Simulation summary

[PET-MAD-S 1.6 (machine-learned potential)] Sc₄CSeS₂ (space group Cmmm, no. 65): cell volume per atom = 17.1 Å^3/atom
[DFT-PBEsol] BaAsF(001) slab (space group Cmcm, no. 63), 10.7 Å thick film (remark: doubtful): work function φ = 2.92 eV
[DFT (LDA)] NbW₂Mo₄(110) slab (space group Fmmm, no. 69), 5.1 Å thick film: D(E) averaged from about 0.2 eV below to about 0.2 eV above EF = 1.077 states/eV per atom
[HSEsol] Na₂ZnSnS₄ (space group I-42m, no. 121): cell volume per atom = 24.3 Å^3/atom
[rVV10] ZrS₂ (space group R-3m, no. 166), two-dimensional (2D) nanosheet, 1L nanosheet: conduction band minimum below the vacuum level = 5.38 eV
[DFT-r2SCAN] FeCoPd₂P₂ (space group P-4m2, no. 115), Ag replacing Pd (AgPd), 1/8 substitution: substitutional energy = 1.04 eV
[DFT-r2SCAN] Ni₂CuAl (space group I4/mmm, no. 139): unit cell dimension a = 3.743 Å, c = 6.425 Å
[DFT-HSE06] SrTaNO₂ (space group I4cm, no. 108): bulk modulus B = 142 GPa